Computed values

CaGe (Cmcm)
functional: DFT-r2SCAN
volume: 24.6 Å³ per atom